hybrid DFT (HSE06) gives TaNb5Si2 (P-4m2) a computed bandgap energy of 0.00 eV.
DFT (r2SCAN) predicts that VPtGa (P-62m, #189) (remark: doubtful) has a mass density of 12.03 g/cm^3, an a of 7.383 Å, a cell parameter along the c axis of 2.769 Å and a mean distance between the platinum site and the 11 closest atoms of 2.686 Å.
G0W0+BSE gives Ba$_2$LaTaO$_6$ (C2/m, #12) (-3% biaxial strain parallel to (001)) (remark: doubtful) a binding energy of the first direct exciton of 0.616 eV and a n at 589 nm including e–h interaction of 2.160.
hybrid DFT (HSE06) gives In3Al3Sb2As4 (P3m1) (at 2 GPa) a computed bandgap energy of 1.01 eV.
vdW-DF3-opt1 gives LiTaIrAl (F-43m, #216) (external pressure of 8 GPa) a computed lowest direct band-gap energy E$_{dir}$ of 1.232 eV.
DFT (r2SCAN) predicts that Sc$_3$CoAl$_3$Ge$_2$ (P-62m, #189) (+0.5% biaxial strain parallel to (10-10)) has a cell parameter along the c axis of 3.987 Å, a mass density of 4.585 g/cm^3, a nearest-neighbor distance averaged over all atoms of 2.586 Å, a distance from aluminum to the closest atom in its first coordination shell of 2.516 Å, a distance from Al to its farthest first-shell neighbor of 2.667 Å and a (10-10) out-of-plane strain of -0.268 %.
DFT (LDA) gives CsK3H4 (I4/mmm) (+0.8% biaxial strain in the (001) plane) an energy relative to the unstrained structure of 0.297 meV per atom and a ⟨σ$_∥$⟩ (tension positive) of 0.299 GPa.
DFT (PBEsol) predicts that RbSnBr$_3$ (R-3c, #167) has a highest Gamma-point phonon wavenumber of the calculated cell of 150.9 cm-1.
Tersoff (force field) gives zincite (ZnO) ([1-100]–[11-20] shear strain: +3.6%) an energy relative to the unstrained structure of 2.142 meV per atom and a shear stress σ$_s$ of 1.539 GPa.
DFT (r2SCAN) predicts that KRhTe$_2$ (P-3m1, #164) has an effective mass of electrons of 0.28 mₑ.
DFT (PBEsol) predicts that LaCo$_2$Ga$_2$B (P4/mmm, #123) has a density of states within about 0.2 eV of the Fermi energy of 0.563 states/eV per atom, a spin polarization P close to the Fermi level of 24.97 %, a shear modulus (VRH average) of 79.92 GPa, a polycrystalline Young's modulus (Hill) of 199.3 GPa, a second-order elastic constant C$_{11}$ of 280.2 GPa and a second-order elastic constant C$_{12}$ of 63.56 GPa.
DFT (PBEsol) gives Li$_2$HgSiSe$_2$Te$_2$ (Fmm2, #42) (remark: without LO-TO splitting) a highest-frequency Γ mode without LO–TO splitting of 401 cm-1.
DFT (LDA) predicts that Zr$_2$Al (I4/mcm, #140) has a ΔH$_f$ of -0.32 eV/atom.
MS0 gives SrScAgS$_3$ (Cmcm, #63) a volume per atom of 21.6 Å³ per atom.
DFT (r2SCAN) predicts that LaRuIn$_5$ (P4/mmm, #123) has a volume per atom of 24.2 Å³ per atom.
DFT (r2SCAN) predicts that BiSbIn2O6 (Pmn21) (+2% uniaxial strain along [001], other dimensions held) has an ε(0) of 27.9.